Simulation summary

amorphous oxide of In and Zn in the atomic ratio 5:1, In atom (bonded to 5 O at 2.07 to 2.20 Å), non-defective cell, melt-quench realization 3
functional: LAK on r²SCAN geometries
remark: such values missed their lab check, which had only other elements; a learned potential made the glass; the sign means little, as η is near 1
quadrupole coupling constant C_Q of ¹¹⁵In: -128 MHz

amorphous oxide of In and Ga in the atomic ratio 2:1, In atom (bonded to 5 O; to 6 O without the defect; 1.98 Å from the defect) at an O vacancy with one H 4.3 Å away (charge -1; as H on metal; the missing O was bonded to 2 In and 1 Ga; the metals nearest to the vacant site are In at 1.8 Å, In at 2.0 Å, In at 2.2 Å, In at 2.3 Å and In at 3.8 Å)
functional: LAK on r²SCAN geometries
remark: such values missed their lab check, which had only other elements; a learned potential made the glass; it may ionize in a larger cell; metals trap two of the electrons, and in HSE06 such forms are almost never as stable as charge +1
quadrupole coupling constant C_Q of ¹¹⁵In: -152 MHz